Task: estimate the PBE0-D3(BJ) result for the gas-phase reaction Lu(OMe)3 → Lu(OMe)2 + OMe.
Answer: Lu-O distance to the leaving ligand in the reactant 1.989 Å, total Wiberg-Mayer bond order to the leaving ligand 0.91, relaxed force constant of the bond that breaks 321 N/m, Bader charge on the leaving ligand in the reactant -0.74 e and electronic dissociation energy to unrelaxed fragments 439 kJ/mol

Task: estimate the r2SCAN result for LaCoSi3 (space group No. 107).
Answer: lattice constant a 4.168 Å and lattice constant c 9.641 Å